Computed values

LAK ΔSCF on r2SCAN geometries predicts that a Ga atom (neighbours O at 1.88, 1.92, 2.00 and 2.14 Å; H at 1.60 Å; nearest metal Ga at 3.06 Å; 1.6 Å from the defect) at interstitial H (charge -1; as H on metal; nearest metals Ga at 1.6 Å, Ga at 2.6 Å, In at 2.7 Å, Zn at 2.9 Å and Ga at 3.0 Å) in InGaZnO4 (amorphous) (remark: not checked against measurements; a learned potential made the glass; usually not the lowest form at this charge; without the cell's charged background, about 0.2 eV higher per unit of positive charge) has a core-level Ga 2p binding-energy shift (relative to its element's mean in the defect-free film) of -0.49 eV.